compound; space group; case; method; formation energy [eV]
Ba3Ti2PbO9; P-3m1; neutral Pb-on-Ti antisite, 30-atom cell, from the pure elements; r2SCAN; 7.83